According to HSEsol, a (10-10)-oriented surface of cadmium cobalt fluoride CdCo<sub>2</sub>F<sub>6</sub> [P-31m] (4.5 Å film) has a valence band maximum below the vacuum level of 7.17 eV.

According to BLYP+D3(BJ), silver selenate(001) surface [Fddd] (12.5 Å film) has a conduction band minimum below the vacuum level of 5.15 eV.